{"formula": "Fe6Pt5Ni", "sg": "Immm, orthorhombic", "case": "neutral Pt monovacancy (V_{Pt}) (site 3 of 3), 36-atom cell, chemical potentials of the pure elements", "xc": "DFT (r2SCAN)", "remark": "doubtful: it includes the strain energy of another functional's geometry", "E_f [eV]": 2.0}
{"formula": "CaNb2Ir2", "sg": "I4/mmm", "case": "neutral Nb vacancy, 25-atom cell, from the pure elements", "xc": "hybrid DFT (HSE06)", "remark": "doubtful: it includes the strain energy of another functional's geometry", "E_f [eV]": 2.9}
{"formula": "W3Si5C8", "sg": "Cm", "case": "neutral Si-on-C antisite (site 4 of 8), 32-atom cell, from the pure elements", "xc": "DFT (r2SCAN)", "E_f [eV]": 2.5}
{"formula": "NbWS3Se", "case": "neutral S on the Se site (S_{Se}) in a sheet, 36-atom cell, chemical potentials of the pure elements", "xc": "DFT-PBEsol", "E_f [eV]": -0.4}